Computed values

intermetallic HfCu4Zn4(100) (I4/mmm, no. 139), 4.2 Å film by r2SCAN (remark: doubtful) -> DOS within ~0.2 eV of E_F 0.403 states/eV per atom
niobium nickel telluride (NbNiTe5) (Cmcm, no. 63), isolated sheet, 1 layer by BEEF-vdW -> DOS within ~0.2 eV of E_F 0.327 states/eV per atom
V3B3C(001) (Cmcm, no. 63), 5.9 Å film by HSE06 -> DOS within ~0.2 eV of E_F 0.282 states/eV per atom
WMn2Ga (Fm-3m), (110) surface, 4.1 Å film by r2SCAN -> DOS within ~0.2 eV of E_F 0.764 states/eV per atom, spin polarization near the Fermi level -21.98 %, maximum atom-resolved spin moment 3.537 μB
TaCu2Zn3 (P4/mmm), (110) surface, 6.0 Å film by PBEsol -> DOS within ~0.2 eV of E_F 0.572 states/eV per atom
Y3PTe2 (P-3m1, no. 164) by SCAN+rVV10 -> DOS within ~0.2 eV of E_F 0.433 states/eV per atom
intermetallic Ti3CuAl2(001) (P2/m, no. 10), 13.7 Å film by HSE06 -> DOS within ~0.2 eV of E_F 0.834 states/eV per atom
intermetallic Y3Cu2In3(10-10) (P-62m, no. 189), 12.9 Å film by HSE03 -> DOS within ~0.2 eV of E_F 0.723 states/eV per atom
thorium osmium silicide (ThOsSi3) (I4mm, no. 107) by HSE06 -> DOS within ~0.2 eV of E_F 0.260 states/eV per atom
intermetallic CaPd4Ga2Al(10-10) (R-3m, no. 166), 3.7 Å film by r2SCAN+D3(BJ) (remark: doubtful) -> DOS within ~0.2 eV of E_F 0.357 states/eV per atom
ZrIrSi (Pnma), (100) surface, 9.8 Å film by SCAN+rVV10 -> DOS within ~0.2 eV of E_F 0.481 states/eV per atom
ordered Ta2W0.5Mo0.5, (110)-cut slab, about 9 Å thick by HSE06 -> DOS within ~0.2 eV of E_F 0.647 states/eV per atom